Computed values

MnTeO2 in R-3m, no. 166 by r²SCAN+U => density of states at the Fermi level with spin-orbit coupling 0.28 per eV per atom
La2IrAl3 in P63/mmc by DFT (r2SCAN) => density of states at the Fermi level with spin-orbit coupling 0.52 per eV per atom, binding energy per atom relative to free atoms (SOC included) 4.86 eV/atom
Ag2Au2In in C2/c, no. 15 by DFT (r2SCAN) => density of states at the Fermi level with spin-orbit coupling 0.29 per eV per atom
EuPtGa in Pnma, no. 62 by DFT (r2SCAN) => density of states at the Fermi level with spin-orbit coupling 1.13 per eV per atom
Y6Ge2BiTe3 in C2/m, no. 12 by r²SCAN+rVV10 => density of states at the Fermi level with spin-orbit coupling 0.21 per eV per atom
Sr3GaAlSn2 in Imm2, no. 44 by DFT (r2SCAN) => density of states at the Fermi level with spin-orbit coupling 0.28 per eV per atom
YMgPt2Zn2 in P-3m1, no. 164 by DFT (r2SCAN) => density of states at the Fermi level with spin-orbit coupling 0.32 per eV per atom, binding energy per atom relative to free atoms (SOC included) 4.00 eV/atom
MnFe2SnN in P4/mmm, no. 123 by DFT (r2SCAN) => density of states at the Fermi level with spin-orbit coupling 0.43 per eV per atom
SbSe2 in P-3m1 by r²SCAN+rVV10 => density of states at the Fermi level with spin-orbit coupling 0.53 per eV per atom
Li2AgBi in F-43m, no. 216 by DFT (r2SCAN) => density of states at the Fermi level with spin-orbit coupling 0.04 per eV per atom
PdAu4Bi10 in R-3m, no. 166 by r²SCAN+rVV10 => density of states at the Fermi level with spin-orbit coupling 0.29 per eV per atom
Ge4Te2SeS in Fmm2 by r²SCAN+rVV10 => density of states at the Fermi level with spin-orbit coupling 0.004 per eV per atom
Ag2Au7In2 in Immm, no. 71 by DFT (r2SCAN) => density of states at the Fermi level with spin-orbit coupling 0.30 per eV per atom
Sc3PtGa2AlGe2 in Amm2 by DFT (r2SCAN) => density of states at the Fermi level with spin-orbit coupling 0.45 per eV per atom
PdPt6Sb2 in Immm, no. 71 by DFT (r2SCAN) => density of states at the Fermi level with spin-orbit coupling 0.59 per eV per atom
Pt3Cu2Al in Cmmm, no. 65 by DFT (r2SCAN) => density of states at the Fermi level with spin-orbit coupling 0.31 per eV per atom, binding energy per atom relative to free atoms (SOC included) 5.02 eV/atom